First-principles data

hybrid DFT (HSE06) predicts that interstitial Cl in amorphous In-Ga-Zn oxide (In:Ga:Zn = 3:2:1) (at a site where it rests at charge -1 as a chloride ion, with Cl bonded to In at 2.60 Å, In at 2.85 Å, Fermi level at the conduction band minimum, against ½Cl2) (remark: a learned potential made the glass; not checked against measurements; one site in one model; includes a lasting rearrangement of the glass) has an E_f (q = -1) of -0.44 eV. RPBE on r²SCAN geometries predicts that vacancy-assisted vanadium migration in trimolybdenum silicide (space group Pm-3n) (substitutional on the Mo site, paired with V_Mo) (remark: not checked against measurements) has a solute–vacancy binding energy (positive = attractive) of -0.03 eV. DFT (r2SCAN) gives Ti on Al's site next to Zn on Al's site in wurtzite AlN (space group P63mc) (in its lowest form at each charge) (remark: not checked against measurements) a ΔV_rel (q = +1, EF = EV) of 6.2 Å³, a ΔV_rel (q = +1, EF = EC) of 12.9 Å³, a sensitivity of the defect formation energy to biaxial tensile strain in the (001) plane, charge state +1, electron chemical potential at the VBM of -112 meV/%, a strain derivative of the defect formation energy for uniaxial stress along [100] (tensile strain positive), charge state +1, EF at the VBM, minimum over defect orientations of -45 meV/% and a maximum strain derivative of the defect formation energy over orientations, uniaxial tension along [100], charge state +1, Fermi level at the VBM of -38 meV/%. DFT (r2SCAN) predicts that the V_Al–He complex in niobium trialuminide (space group I4/mmm) (most favorable of the nonequivalent Al sites, He surrounded by 4 Nb and 8 Al atoms) has a He vibrational energy ħω (lowest of three modes, frozen host lattice) of 40 meV, a ħω_2 of He in the frozen host (ω1 ≤ ω2 ≤ ω3) of 40 meV and a highest vibrational mode energy ħω of He (host atoms fixed) of 50 meV. optB88-vdW//rev-vdW-DF2 predicts that the reaction Ru(C6H6)(tmm)* → Ru(C6H6)* + tmm* on Ru(0001) precovered with 3.1 tmm per nm² (1.59 nm² cell, tmm: trimethylenemethane) (remark: the same calculation in rev-vdW-DF2 missed its lab check on clean surfaces' barriers; only an estimate, as no saddle converged) has a barrier height from the adsorbed reactant to the transition state of 6.61 eV and an ETS − E(gas-phase reactant) of 5.89 eV. r²SCAN+rVV10//rev-vdW-DF2 gives Ir(cod)Cp adsorbed on Ir(111) precovered with 1.2 (Cp) per nm² (1.61 nm² cell, cod: 1,5-cyclooctadiene) (remark: the same calculation in rev-vdW-DF2 missed its lab check on clean surfaces) a formation energy (against Ir(cod)Cp(g)) of -1.33 eV. HSE06 on r²SCAN+rVV10 geometries gives a free-standing (010) film of 4 cation layers cut from polar orthorhombic (Pca21) ZrO2 (polar axis c, with 2 H2O taken up on each face per 27 Å² cell) (remark: the same calculation in r2SCAN+rVV10 missed its lab check; the bare film is only metastable; it may have no barrier to the lower form; only metastable) an E_ads per H2O on the clean slab (negative if exothermic) of -1.493 eV. optB86b-vdW predicts that an antiparallel bilayer of GaSe-type AlSe midway between AbbA BaaB and AbbA CbbC stacking (site letters run upward through the stack, cations lowercase and anions uppercase) (remark: not checked against measurements; sensitive to the choice of valence shells) has a relative energy with respect to AbbA BaaB stacking of 12.67 meV per unit cell and a vdW gap d_vdW (atomic plane to atomic plane) of 3.384 Å. B3LYP-D4/C-PCM gives the first intermediate in the aqueous cleavage of the Si-N bond of Si(OH)2F-NHSiH3 (a cluster model of silicon nitride) by HO2⁻ (keeping its O-O bond) (3 further explicit waters, etchant at 1 mol/L, associative path; at this point: adduct) a length of the Si–N bond to the leaving group of 1.736 Å. DFT (r2SCAN) gives C on As's site next to Te on As's site in zinc-blende AlAs (space group F-43m) (charge 0, Cs symmetry, local vibrational mode: the 2nd highest of 13 found about its light atoms) (remark: further local modes may be missing) a change in harmonic wavenumber when the defect's carbon-12 atom is replaced by carbon-13 of -19.8 cm^-1. DFT (r2SCAN) gives N-doped ZnTe (F-43m, 5.6×10²⁰ cm⁻³, 3.12% of Te sites substituted) (neutral dopants in a periodic supercell, lattice constants fixed at the undoped r2SCAN+rVV10 values, without SOC) (remark: not checked against measurements) a VBM position above EF in the charged, jellium-compensated undoped cell with the same hole count of 0.160 eV. RPBE on rescaled r²SCAN geometries predicts that an additional F atom in a-W4N (single amorphous cell, rate-limiting saddle of the minimum-barrier percolation path, nearby W at 2.03, 2.11, 2.12 and 2.58 Å, without ZPE correction) (remark: not checked against measurements; a cell of the glass isn't fully settled; the settled glass's own saddles weren't calculated, which makes the barrier unsure; for H in metallic glasses such barriers are mostly above the measured ones; a learned potential made the glass) has an activation energy for permeation per atom relative to F2 gas of 0.44 eV and an energy barrier to diffusion E_diff of 2.40 eV. r²SCAN+rVV10 predicts that Hf0.5Zr0.5O2, tetragonal, S.G. P42/nmc, cation sites 6.25% Si and 6.25% Ce (fully relaxed, single Hf14Zr14Si2Ce2O64 SQS) (remark: the tetragonal cell is distorted, and is tetragonal only on average) has a mean Bader charge on Si atoms of 3.31 e, a mean Bader charge on Hf atoms of 2.74 e, a mean Bader charge on Zr atoms of 2.69 e, a mean Bader charge on Ce atoms of 2.43 e and a mean Bader charge on O atoms of -1.37 e. PBEsol ΔSCF on r²SCAN+rVV10 geometries gives a surface Si atom (bonded to O and 2 C, and to O of the adsorbate; 1.2 Å below the adsorbate-free surface's top heavy atom) beside reacted trifluoroacetylacetone (enol) (turned into C6H8F3O2 (with CH3 from the slab, on Si)) on α-cristobalite SiO2 (101) with a trimethylsiloxy grafting density of 2.4 nm⁻² and a surface OH density of 2.4 nm⁻² (adsorption density 0.61 nm⁻²) (remark: its lab check passed, but had no case like this; one of several forms of this termination; other products may be lower) an EB(Si 2p3/2) (adsorbate-free surface E_vac = 0, calibrated to one experimental line) of 106.35 eV and a binding energy offset of the silicon 2p3/2 photoemission peak from the substrate's own peak of -1.24 eV. harmonic transition-state theory on optB88-vdW//rev-vdW-DF2 predicts that the splitting of N2H4* into 2 NH2* on the molybdenum (321) facet bearing an acetylacetonate (acac) adlayer of 1.8 ligands per nm² (1.67 nm² cell, acac: acetylacetonate) (remark: the same calculation in rev-vdW-DF2 missed its lab check on clean surfaces' barriers; the layer has a lower arrangement that the search missed; any barrier to entering the layer is left out) has a log10 of the unblocked reaction probability per gas-surface encounter at 300 °C (no blocking by the layer) of 0.0. DFT (PBEsol) gives cerium-doped HfO2 in the polar Pca2_1 phase, Ce on 12.5% of cation sites (in-plane lattice fixed to the polar phase's (111) plane at -2% biaxial strain, most stable orientation of this phase, one Hf28Ce4O64 special quasirandom structure) (remark: not checked against measurements) a theoretical energy gap (counting any defect levels) of 2.1 eV. DFT (r2SCAN) predicts that an O atom (bonded to 3 Ga; 1.70 Å from the defect) at interstitial H (charge +1; as a hydroxyl; nearest metals Ga at 2.3 Å, Ga at 2.7 Å, In at 2.7 Å, Ga at 2.8 Å and Ga at 2.9 Å) in amorphous indium-gallium oxide (1:2 In:Ga) (remark: such values missed their lab check; a learned potential made the glass; includes a lasting rearrangement of the glass; the sign means little, as η is near 1) has a ¹⁷O quadrupolar coupling constant C_Q of 4.05 MHz and a quadrupole asymmetry parameter η of 0.98. PW6B95-D3(BJ)//ωB97X-D3(BJ) gives the gas-phase protolysis Cu(iPr-amd) + (CH3)3CNH2 → Cu((CH3)3CNH) + HiPr-amd (HiPr-amd: N,N'-diisopropylacetamidine, iPr-amd: N,N'-diisopropylacetamidinate) (remark: the same calculation in ωB97M-V missed its lab check on transition metals' reaction enthalpies) a ΔHr(T = 298 K) of 66.5 kJ/mol. RPBE on r²SCAN geometries predicts that a Re atom occupying an Al lattice site in copper dialuminide (space group I4/mcm) (remark: not checked against measurements) has a dissolution energy of Re with elemental bulk Re and Al as reference states of 1.18 eV. DFT (r2SCAN) gives Co substituting for Si at the coincidence interface of tetragonal WSi2(110) with Ti-terminated TiN(111) (interfacial solute density of one atom per 0.71 nm², 4:9 surface cells in coincidence at 0.2°, TiN side strained by 1.2% and 0.4%) (remark: this method missed its lab check; an idealized interface, with no sites tried inside the TiN; may not be fully relaxed; the conductor would break within itself first) a Rice-Wang strengthening energy per solute atom (positive = strengthening, negative = embrittling), solute remaining on the TiN surface of 1.06 eV and a ΔW_sep (solute on the TiN fracture surface) of 0.24 J m⁻². RPBE//rev-vdW-DF2 predicts that CH3C(CH3)N adsorbed on the (10-11) facet of Ni2Al3 with Al as the terminating layer (remark: the same calculation in rev-vdW-DF2 missed its lab check) has a formation energy w.r.t. CH4(g) + NH3(g) + H2(g) of 2.49 eV. hybrid DFT (HSE06) gives F on O's site next to F on O's site in theta-Al2O3 (space group C2/m) (in its lowest form at each charge) (remark: the pair may not be bound; not checked against measurements) a ΔV_rel (q = +2, EF = EV) of 3.7 Å³, a ΔV_rel (q = +2, EF = EC) of 18.3 Å³, a sensitivity of the defect formation energy to biaxial tensile strain in the (001) plane, charge state +2, electron chemical potential at the VBM of -70 meV/% and a strain derivative of the defect formation energy under uniaxial tension along [100], charge state +2, Fermi level at the VBM of 16 meV/%. r²SCAN+rVV10 gives layered hexagonal (held flat) AlN with Mg on 25% of the cation sites and Hf on 25% of the cation sites, with the dopants filling whole columns along c (supercell of Al24Mg12Hf12N48, σij = 0 for all components) (remark: not checked against measurements) a total energy difference with respect to the wurtzite phase of 51.7 meV per formula unit. PBEsol ΔSCF on r²SCAN+rVV10 geometries gives a surface Hf atom (bonded to 6 O, and to O of the adsorbate; 1.2 Å below the adsorbate-free surface's top heavy atom) beside intact adsorbed RuO4 on clean (001) face of HfO2 in the monoclinic phase (adsorption density 0.95 nm⁻²) (remark: its lab check passed, but had no case like this; the surface is metastable, as it has a lower form; a bond of the surface opens; less sure for a transition metal in a compound) a binding energy offset of the hafnium 4f7/2 photoemission peak from the substrate's own peak of -0.13 eV.